First-principles data

DFT-r2SCAN run on Zn₂SnO₄ (P₄₁₂₂) with 3.12% of the Zn atoms replaced by Zr (7.7×10²⁰ cm⁻³), periodic supercell, dopant charge state q = 0, site next to 6 O, undoped r2SCAN cell parameters, site point group 2, SOC not included (remark: the same calculation in HSE06 missed its lab check; another form is close in energy, and other methods may prefer it) finished: computed change in the gap between the host-like VBM and CBM on doping = -0.029 eV
DFT-r2SCAN run on cubic In₂O₃ (space group Ia-3) in which Br replaces 1.04% of the O atoms (4.8×10²⁰ cm⁻³), periodic dopants in charge state q = 0, undoped lattice parameters from r2SCAN, w/o SOC (remark: the same calculation in HSE06 missed its lab check) finished: computed change in the gap between the host-like VBM and CBM on doping = 0.005 eV
TASK on r2SCAN geometries run on InGaZnO4 (R3m) with V on 11.1% of the Ga sites (1.4×10²¹ cm⁻³), crystal with Ga and Zn in separate layers, periodic array of neutral dopants, at the undoped r2SCAN lattice, site symmetry m, no spin-orbit coupling (remark: not checked against measurements; another form is close in energy, and other methods may prefer it; other states lie between the host-like edges) finished: computed change in the gap between the host-like VBM and CBM on doping = 0.082 eV
HSE06 on r2SCAN+rVV10 geometries run on W-site-doped 2H-WS₂ (P63/mmc) with an atomic ratio Mo/(W + Mo) of 4.17% (7.7×10²⁰ cm⁻³), non-SOC calculation, bulk layered phase, ordered array of charge-neutral dopants, undoped lattice constants from r2SCAN+rVV10 (remark: this method missed its lab check) finished: computed change in the gap between the host-like VBM and CBM on doping = -0.004 eV
LAK on r2SCAN geometries run on Si3Ge (P-4m2) with Pb on 3.12% of the Ge sites (3.8×10²⁰ cm⁻³), ordered alloy, periodic array of neutral dopants, at the undoped r2SCAN lattice, no spin-orbit coupling (remark: the same calculation in HSE06 missed its lab check) finished: computed change in the gap between the host-like VBM and CBM on doping = -0.065 eV
LAK on r2SCAN geometries run on F-43m phase of BP with Ge-for-B substitution at 3.12% of the B positions (doping level 1.3×10²¹ cm⁻³), periodic dopants in charge state q = 0, undoped lattice parameters from r2SCAN, w/o SOC (remark: the same calculation in HSE06 missed its lab check) finished: computed change in the gap between the host-like VBM and CBM on doping = -0.098 eV
TASK on r2SCAN geometries run on MgZnO₂, Pmc2₁ phase, with 6.25% of Mg replaced by Zr (1.3 × 10^21 cm^-3), ordered alloy, periodically repeated neutral dopants, lattice constants fixed at the undoped r2SCAN values, no SOC (remark: the same calculation in HSE06 missed its lab check) finished: computed change in the gap between the host-like VBM and CBM on doping = -0.177 eV
DFT-r2SCAN run on α-Ga₂O₃ in space group R-3c with F on 1.04% of its O sites, N(F) = 6.5×10²⁰ cm⁻³, periodic dopants in charge state q = 0, undoped lattice parameters from r2SCAN, w/o SOC (remark: the same calculation in HSE06 missed its lab check) finished: computed change in the gap between the host-like VBM and CBM on doping = -0.037 eV
DFT-r2SCAN run on InAlP₂(P-4m2):O_P 3.12%, 6.8×10²⁰ cm⁻³, ordered alloy, periodically repeated neutral dopants, lattice constants fixed at the undoped r2SCAN values, no SOC (remark: not checked against measurements; other states lie between the host-like edges) finished: computed change in the gap between the host-like VBM and CBM on doping = 0.132 eV
DFT-r2SCAN run on carbon-doped GaP (F-43m) with a dopant concentration of 3.9×10²⁰ atoms/cm³ (1.56% of the phosphorus replaced), periodic dopants in charge state q = 0, undoped lattice parameters from r2SCAN, w/o SOC (remark: the same calculation in HSE06 missed its lab check) finished: computed change in the gap between the host-like VBM and CBM on doping = 0.000 eV
DFT-r2SCAN run on cubic SrTiO₃ (Pm-3m) doped with Ce on 6.25% of the Ti sites (1.0×10²¹ cm⁻³), periodic dopants in charge state q = 0, undoped lattice parameters from r2SCAN, w/o SOC (remark: the same calculation in HSE06 missed its lab check; forms that distort the whole host were lower) finished: computed change in the gap between the host-like VBM and CBM on doping = 0.094 eV
DFT-r2SCAN run on GaAlAs2 (P-4m2) with C on 1.56% of the As sites (3.4×10²⁰ cm⁻³), ordered alloy, periodic array of neutral dopants, at the undoped r2SCAN lattice, no spin-orbit coupling (remark: the same calculation in HSE06 missed its lab check) finished: computed change in the gap between the host-like VBM and CBM on doping = -0.021 eV
TASK on r2SCAN geometries run on Bi-substituted GaN (P63mc, N-site dopant fraction 6.25%, dopant concentration 2.7×10²¹ cm⁻³), periodic dopants in charge state q = 0, undoped lattice parameters from r2SCAN, w/o SOC (remark: the same calculation in HSE06 missed its lab check; other states lie between the host-like edges) finished: computed change in the gap between the host-like VBM and CBM on doping = 0.008 eV
HSE06 on r2SCAN geometries run on F-43m phase of BAs with Mg-for-B substitution at 3.12% of the B positions (doping level 1.1×10²¹ cm⁻³), periodic dopants in charge state q = 0, undoped lattice parameters from r2SCAN, w/o SOC (remark: this method missed its lab check) finished: computed change in the gap between the host-like VBM and CBM on doping = -0.219 eV
LAK on r2SCAN geometries run on C-doped GaAlAs₂ (P-4m2, 3.12% of Al sites substituted, 3.4×10²⁰ cm⁻³), ordered alloy, periodically repeated neutral dopants, lattice constants fixed at the undoped r2SCAN values, no SOC (remark: not checked against measurements) finished: computed change in the gap between the host-like VBM and CBM on doping = -0.050 eV
TASK on r2SCAN+rVV10 geometries run on HfS₂ (P-3m1) with V replacing 11.1% of the Hf atoms, i.e. 1.7×10²¹ V atoms per cm³, non-SOC calculation, bulk layered phase, ordered array of charge-neutral dopants, undoped lattice constants from r2SCAN+rVV10 (remark: not checked against measurements) finished: computed change in the gap between the host-like VBM and CBM on doping = -0.041 eV